Computed values

We ran DFT-r2SCAN on an O atom (bonded to 2 In and 1 Ga; 3.05 Å from the defect) at interstitial H (charge -1; as a hydroxyl; nearest metals Ga at 2.6 Å, Ga at 2.7 Å, Zn at 2.8 Å, In at 2.9 Å and In at 3.0 Å) in InGaZnO4 (amorphous, low density, 5.53 g/cm³) (remark: not checked against measurements; a learned potential made the glass; metals trap two of the electrons, and in HSE06 such forms are almost never as stable as charge +1; includes a lasting rearrangement of the glass; without the cell's charged background, about 0.2 eV higher per unit of positive charge; with the core hole its sign may differ) and found that its O 1s BE shift (initial state only) vs. mean O BE of the defect-free film is 0.10 eV and its initial-state O 1s core-level shift (CLS) from the same atom's binding energy in the pristine structure is -0.02 eV.